We ran r²SCAN+rVV10 on rescaled r²SCAN geometries on Ar at a vacancy trap on the Si sublattice of cubic trimolybdenum silicide (No. 223) (Ar coordinated by 12 Mo) (remark: not checked against measurements; the small cell strains the interstitial, raising its energy) and found that its interstitial Ar–vacancy binding energy without zero-point correction (positive = attractive) is 6.88 eV and its zero-point-corrected vacancy binding energy E_bind of interstitial Ar (ZPE from r2SCAN, positive when binding is favorable) is 6.93 eV.

When Ar at a vacancy trap on the Si sublattice of orthorhombic zirconium disilicide (No. 63) (lowest-energy Si site, Ar coordinated by 12 Si and 4 Zr) is calculated with PBEsol on rescaled r²SCAN geometries (remark: not checked against measurements; includes the vacancy's move to another kind of site), the interstitial Ar–vacancy binding energy without zero-point correction (positive = attractive) is 3.82 eV and the zero-point-corrected vacancy binding energy E_bind of interstitial Ar (ZPE from r2SCAN, positive when binding is favorable) is 3.83 eV.